Within r2SCAN meta-GGA, the CsCl-type IrAl(110) / 15.8 O atoms per nm² / CsCl-type IrAl(110) junction (listed from the bottom up, close-packed rows parallel) (remark: an idealized interface; a lower structure may exist) is found to have an oxygen net Bader charge per unit area of -27.8 e/nm².